## bare Ru(0001) surface, reaction Ru(chd)(CO)3 → C9H7O3Ru* + H* (by C-H scission; Ru(chd)(CO)3 = tricarbonyl(1,3-cyclohexadiene)ruthenium), cell footprint 1.01 nm², gas pressure set to 10 Pa
transition-state theory on r2SCAN+rVV10 results
remark: this method missed its lab check on sticking probabilities; a lower path may exist; with estimated vibrations
log10 of the prefactor of the reaction from the adsorbed state in s⁻¹ (250 °C): 13.0
log10 of the rate constant of the reaction from the adsorbed state in s⁻¹ (250 °C): 1.6

## bare W(110) surface, reaction [CHO2]* + HfCp(NMe2)3 → NMe2* + [CHO2]Hf(C5H5)(NMe2)2* (HfCp(NMe2)3 = (cyclopentadienyl)tris(dimethylamido)hafnium) at a full inhibitor layer of HCOOH (bound by HCOOH → CHO2* + ½ H2; 7.4 per nm²), less one molecule per cell,, cell footprint 1.48 nm², gas pressure set to 10 Pa
transition-state theory on r2SCAN+rVV10 results
remark: not checked against measurements; an unconfirmed saddle; with estimated vibrations
log10 of the prefactor of the reaction from the adsorbed state in s⁻¹ (250 °C): 8.2
log10 of the rate constant of the reaction from the adsorbed state in s⁻¹ (250 °C): -16.2

## OH-terminated amorphous SiO2 (4.1 OH nm⁻²), reaction MoF6 → MoF5* + F* at a full inhibitor layer of acetic acid (bound by AcOH + OH* → C2H3O2* + H2O; 3.4 per nm²), cell footprint 1.45 nm², gas pressure set to 10 Pa
transition-state theory on r2SCAN+rVV10 results
remark: not checked against measurements; an unconfirmed saddle; one patch of a glass that a learned potential made; the slab has a lower form; with estimated vibrations
log10 of the prefactor of the reaction from the adsorbed state in s⁻¹ (400 °C): 13.2
log10 of the rate constant of the reaction from the adsorbed state in s⁻¹ (400 °C): 2.2

## bare Cu(111) surface, reaction HfCpCl3 → HfCl3* + C5H5* (HfCpCl3 = trichloro(cyclopentadienyl)hafnium), cell footprint 0.88 nm², gas pressure set to 10 Pa
transition-state theory on r2SCAN+rVV10 results
remark: this method missed its lab check on sticking probabilities; with estimated vibrations
log10 of the prefactor of the reaction from the adsorbed state in s⁻¹ (250 °C): 12.6
log10 of the rate constant of the reaction from the adsorbed state in s⁻¹ (250 °C): 2.8

## OH-terminated amorphous HfO2 (6.7 OH nm⁻²), reaction HfCl4 → HfCl3* + Cl* at a full inhibitor layer of benzenethiol (bound by PhSH + OH* → C6H5S* + H2O; 4.2 per nm²), cell footprint 1.19 nm², gas pressure set to 10 Pa
transition-state theory on r2SCAN+rVV10 results
remark: not checked against measurements; one patch of a glass that a learned potential made; with estimated vibrations
log10 of the prefactor of the reaction from the adsorbed state in s⁻¹ (250 °C): 12.8
log10 of the rate constant of the reaction from the adsorbed state in s⁻¹ (250 °C): 3.2

## bare TiN(100) surface, reaction [C2H3O2]* + Mo(cht)(CO)3 → [C2H3O2]Mo(cht)(CO)2* + CO (Mo(cht)(CO)3 = tricarbonyl(cycloheptatriene)molybdenum) at a full inhibitor layer of acetic acid (bound by AcOH → C2H3O2* + ½ H2; 5.6 per nm²), less one molecule per cell,, cell footprint 1.78 nm², gas pressure set to 10 Pa
transition-state theory on r2SCAN+rVV10 results
remark: not checked against measurements; a spectator ligand has slipped on or left its metal; an unconfirmed saddle; with estimated vibrations
log10 of the prefactor of the reaction from the adsorbed state in s⁻¹ (250 °C): 13.1
log10 of the rate constant of the reaction from the adsorbed state in s⁻¹ (250 °C): -11.8

## OH- and NH-terminated β-Si3N4(0001) (6.0 OH/nm², 6.0 NH/nm²), reaction N-H* + Mo(C6H6)2 → N-Mo(C6H6)(C6H6·H)*, cell footprint 1.50 nm², gas pressure set to 10 Pa
transition-state theory on r2SCAN+rVV10 results
remark: this method missed its lab check on sticking probabilities; a higher saddle may lie on the way; a lower path may exist; from a constrained structure, not a true saddle; its electronic state is in doubt; the path was followed in a higher electronic state; the saddle may be that of another motion; the slab has a lower form; with estimated vibrations
log10 of the prefactor of the reaction from the adsorbed state in s⁻¹ (250 °C): 12.6
log10 of the rate constant of the reaction from the adsorbed state in s⁻¹ (250 °C): -13.4

## amorphous Al2O3 with 7.2 OH per nm², reaction SiMe2(nOct)(NMe2) → SiMe2(nOct)* + NMe2* (SiMe2(nOct)(NMe2) = (dimethylamino)dimethyl(octyl)silane), 2.22 nm² cell, gas at 10 Pa
transition-state theory on r2SCAN+rVV10 results
remark: this method missed its lab check on sticking probabilities; a lower path may exist; crowded by its periodic images; one patch of a glass that a learned potential made; the slab has a lower form; with estimated vibrations
log10 of the prefactor of the reaction from the adsorbed state in s⁻¹ (250 °C): 13.1
log10 of the rate constant of the reaction from the adsorbed state in s⁻¹ (250 °C): -8.6

## OH-terminated amorphous TiO2 (4.1 OH nm⁻²), reaction [C4H12NSi]* + Ru(tmm)(CO)3 → [C4H12NSi]Ru(tmm)(CO)2* + CO (Ru(tmm)(CO)3 = tricarbonyl(trimethylenemethane)ruthenium) at a full inhibitor layer of bis(dimethylamino)dimethylsilane (bound by SiMe2(NMe2)2 + H* → SiC4H12N* + C2H7N; 2.0 per nm²), less one molecule per cell,, cell footprint 1.46 nm², gas pressure set to 10 Pa
transition-state theory on r2SCAN+rVV10 results
remark: not checked against measurements; an unconfirmed saddle; one patch of a glass that a learned potential made; with estimated vibrations
log10 of the prefactor of the reaction from the adsorbed state in s⁻¹ (250 °C): 12.8
log10 of the rate constant of the reaction from the adsorbed state in s⁻¹ (250 °C): -8.8

## bare Mo(110) surface, reaction Mo(NtBu)2(NMe2)2 → Mo(NtBu)(NMe2)2* + NtBu* (Mo(NtBu)2(NMe2)2 = bis(tert-butylimido)bis(dimethylamido)molybdenum) at a full inhibitor layer of aniline (bound by aniline → C6H6N* + ½ H2; 2.6 per nm²), cell footprint 1.54 nm², gas pressure set to 10 Pa
transition-state theory on r2SCAN+rVV10 results
remark: not checked against measurements; from a constrained structure, not a true saddle; its electronic state is in doubt; with estimated vibrations
log10 of the prefactor of the reaction from the adsorbed state in s⁻¹ (250 °C): 9.5
log10 of the rate constant of the reaction from the adsorbed state in s⁻¹ (250 °C): -59.9